When a (001) surface slab of Au6Cu5In (film thickness ~13 Å, {110}-oriented with respect to the parent cubic axes, Ag in place of the outermost Au) is calculated with DFT (PBEsol), the work function is 4.78 eV.